First-principles data

reaction [Zr(C2H3O2)(OH)3(H2O)2] + C2H4O2 ⇌ [Zr(C2H3O2)2(OH)2(H2O)] + 2 H2O in aqueous solution, ligand, in any protonation state: acetate by PBE0-D3(BJ)/SMD//B3LYP-D4 with no outer waters (remark: not checked against measurements, and ωB97M-V/SMD's mean absolute error on binding constants is 8.1 log units) → log10 of the equilibrium constant at 25 °C 3.1
conversion of [TiO(H2O)5]²⁺ to [Ti(C6H7O7)(OH)(H2O)3]²⁺ in water with uptake of one C6H8O7 and loss of 2 H2O, ligand, in any protonation state: citrate by LC-ωPBE-D3(BJ)/SMD//B3LYP-D4 with no outer waters (remark: not checked against measurements, and ωB97M-V/SMD's mean absolute error on binding constants is 8.1 log units) → log10 of the equilibrium constant at 25 °C 0.3
formation of [Si(C6H4O2)(OH)3]⁻ and H2O from [SiO(OH)3]⁻ and C6H6O2 in aqueous media, ligand, in any protonation state: catecholate by ωB97M-V/C-PCM//B3LYP-D4 with no outer waters (remark: not checked against measurements, and ωB97M-V/SMD's mean absolute error on binding constants is 8.1 log units) → log10 of the equilibrium constant at 25 °C 8.4
aqueous ligand exchange reaction [WO4]²⁻ + H4SiO4 → [WO3(H2SiO4)]²⁻ + H2O, ligand, in any protonation state: silicate by ωB97M-V/C-PCM//B3LYP-D4 with no outer waters (remark: not checked against measurements, and ωB97M-V/SMD's mean absolute error on binding constants is 8.1 log units) → log10 of the equilibrium constant at 25 °C -2.7
aqueous ligand exchange reaction [MoO3(O2)]²⁻ + H2O2 → [MoO2(O2)2]²⁻ + H2O, ligand, in any protonation state: peroxide by LC-ωPBE-D3(BJ)/SMD//B3LYP-D4 with no outer waters (remark: not checked against measurements, and ωB97M-V/SMD's mean absolute error on binding constants is 8.1 log units) → log10 of the equilibrium constant at 25 °C 4.2
aqueous equilibrium [TaO(OH)3(H2O)2] + HSO3⁻ + H⁺ ⇌ [Ta(SO3)(OH)3(H2O)] + 2 H2O, ligand, in any protonation state: sulfite by ωB97M-V/SMD//B3LYP-D4 with no outer waters and a literature proton hydration energy (remark: not checked against measurements, and ωB97M-V/SMD's mean absolute error on binding constants is 8.1 log units) → log10 of the equilibrium constant at 25 °C 8.2, standard Gibbs energy of reaction at 25 °C -46.7 kJ/mol
the aqueous equilibrium [PtCl3(OH)(H2O)2] + Cl⁻ + H⁺ ⇌ [PtCl4(H2O)2] + H2O by ωB97M-V/C-PCM//B3LYP-D4 with no outer waters and a literature proton hydration energy (remark: not checked against measurements, and ωB97M-V/SMD's mean absolute error on binding constants is 8.1 log units) → log10 of the equilibrium constant at 25 °C 5.0
formation of [Zr(C4H3O6)(OH)(H2O)4] and H2O from [Zr(OH)4(H2O)2] and C4H6O6 in aqueous solution, ligand, in any protonation state: L-tartrate by PBE0-D3(BJ)/SMD//B3LYP-D4 with 12 explicit outer waters (remark: not checked against measurements, and ωB97M-V/SMD's mean absolute error on binding constants is 1.8 log units) → log10 of the equilibrium constant at 25 °C 9.3
aqueous ligand exchange reaction [GeF(OH)5]²⁻ + HF → [GeF2(OH)4]²⁻ + H2O by PBE0-D3(BJ)/SMD//B3LYP-D4 with 12 explicit outer waters (remark: not checked against measurements, and ωB97M-V/SMD's mean absolute error on binding constants is 1.8 log units) → log10 of the equilibrium constant at 25 °C 5.8
the aqueous equilibrium [Sn(OH)4(H2O)2] + C2H2O4 ⇌ [Sn(C2O4)(OH)2(H2O)2] + 2 H2O, ligand, in any protonation state: oxalate by PBE0-D3(BJ)/SMD//B3LYP-D4 with no outer waters (remark: not checked against measurements, and ωB97M-V/SMD's mean absolute error on binding constants is 8.1 log units) → log10 of the equilibrium constant at 25 °C 11.0
the aqueous equilibrium [Zr(OH)4(H2O)2] + NH3 ⇌ [Zr(NH3)(OH)4(H2O)] + H2O by r²SCAN-D4/SMD//B3LYP-D4 with 12 explicit outer waters (remark: not checked against measurements, and ωB97M-V/SMD's mean absolute error on binding constants is 1.8 log units) → log10 of the equilibrium constant at 25 °C 0.9